First-principles data

Q: What does DFT (PBEsol) give for BaIrAs2 (Cmcm)?
A: The bulk elastic modulus is 87 GPa.

Q: What does DFT (r2SCAN) give for Pt10Au5B2 (P31m)?
A: The bulk elastic modulus is 216 GPa.

Q: What does DFT (r2SCAN) give for BaMn₄FeGeAs₂ (P4/mmm)?
A: The bulk elastic modulus is 61 GPa.

Q: What does r2SCAN+rVV10 give for NaSr₃AlAs₂Se₂ (P2/m)?
A: The bulk elastic modulus is 46 GPa.

Task: estimate the DFT (r2SCAN) result for RuRh2 (R-3m).
Answer: bulk elastic modulus 299 GPa

Task: estimate the DFT (r2SCAN) result for CaHgMo₂O₈ (I4̄).
Answer: bulk elastic modulus 92 GPa

Task: estimate the r2SCAN+rVV10 result for AlGe₂VO₈ (Cmmm).
Answer: bulk elastic modulus 246 GPa

Task: estimate the DFT (r2SCAN) result for BaBi₄Ti₄O₁₅ (barium bismuth titanate) (P1).
Answer: bulk elastic modulus 95 GPa

Q: What does r2SCAN+rVV10 give for HgI2-type zinc(II) chloride?
A: The bulk elastic modulus is 21 GPa.
In experiments on ZnCl2 (phase not stated), the bulk modulus is 15.1 GPa (low-pressure phase).

Q: What does r2SCAN+rVV10 give for Sr₃SnTe₄ (R3m)?
A: The bulk elastic modulus is 32 GPa.

Q: What does DFT (r2SCAN) give for Rb2Mg5B4N8 (C2/c)?
A: The bulk elastic modulus is 53 GPa.

Task: estimate the DFT (r2SCAN) result for MnSiAsSe (I4/m).
Answer: bulk elastic modulus 20 GPa

Q: What does r2SCAN+rVV10 give for CsSc₃S₄ (R3̄m)?
A: The bulk elastic modulus is 73 GPa.

Task: estimate the DFT (PBEsol) result for BaPtSi (P2₁3).
Answer: bulk elastic modulus 82 GPa

Q: What does DFT (r2SCAN) give for Ta₆Ru₇ (P1̄)?
A: The bulk elastic modulus is 261 GPa.

Task: estimate the DFT (r2SCAN) result for Ba₃Sr₂Sc₄NbO₁₃ (P2/m).
Answer: bulk elastic modulus 122 GPa